DFT results

compound & space group & system & theory & remark & result \\
\hline
Mn$_3$Ru$_3$ZnP$_4$ & P$\bar{6}$m2, No. 187 & - & DFT-HSE06 & - & largest spin moment on one atom 3.626 μB \\
Sr$_2$B$_2$S$_5$ & P1, No. 1 & - & DFT-r2SCAN & - & lattice constant a 5.656 Å; lattice constant b 6.086 Å; lattice constant c 7.966 Å \\
TiVAs(100) slab & P4/nmm, No. 129 & 5.3 Å film & DFT-r2SCAN & - & surface energy 2.1 J/m² \\
Ag$_2$Al(010) slab & P2$_1$/m, No. 11 & 7.5 Å film & HISS & - & density of states within about 0.2 eV of the Fermi level 0.223 states/eV per atom \\
VSnO$_4$(110) slab & I4$_1$md, No. 109 & 6.9 Å film & DFT-HSE06 & - & magnetic moment 0.2 μB per atom \\
YPtAg$_2$ & I4/mmm, No. 139 & - & DFT-r2SCAN & - & lattice constant a 4.055 Å; lattice constant c 9.167 Å \\
VNiSi & P3m1, No. 156 & As at the Si position (next to 4 Ni), 1 in 12 & PET-OMat-S (machine-learned potential) & - & substitution energy 0.5 eV \\
HfAgZn & - & (100)-oriented film, about 8 Å thick (on the ordered crystal's own axes), with Cu for the outermost Ag & DFT-r2SCAN & - & density of states within about 0.2 eV of the Fermi level 0.834 states/eV per atom \\
Hf$_3$Co$_2$CuAu$_2$ & Ama2, No. 40 & - & r2SCAN+rVV10 & - & theoretical band gap 0.0 eV \\
Ti$_4$Ru$_5$Ge(101) slab & P4/mmm, No. 123 & 11.9 Å film & DFT-PBEsol & - & density of states within about 0.2 eV of the Fermi level 0.486 states/eV per atom \\
Ga$_5$Al$_3$P$_5$As$_3$ & Pm, No. 6 & Si at the P position (site 5 of 5), 1 in 10 & DFT-HSE06 & - & theoretical widest gap near the Fermi level 0.702 eV; theoretical gap between filled and empty levels 0.000 eV \\
Co$_2$NiCu$_2$ & I4mm, No. 107 & - & HISS & doubtful: the cells may be in different spin or electronic states, so their differences needn't come from the stated change & magnetic moment 0.9 μB per atom \\
W$_2$Mo$_3$S$_9$Se & - & neutral Se antisite on the S site (site 1 of 9) in a sheet, 30-atom cell & optPBE-vdW & doubtful & ionization energy 5.8 eV \\
Cu$_2$Cr$_3$TaS$_8$ & P2/m, No. 10 & Co at the Cu position, 1 in 4 & PET-OMat-S (machine-learned potential) & not the ground state & substitution energy 0.2 eV \\
AuNi3Sn3 & Cm & (010) surface, 8.0 Å film & DFT-r2SCAN & - & density of states within about 0.2 eV of the Fermi level 0.602 states/eV per atom \\
MnPd$_4$Al$_5$(101) slab & P4/mmm, No. 123 & 11.8 Å film & DFT-HSE06 & doubtful & work function 4.4 eV \\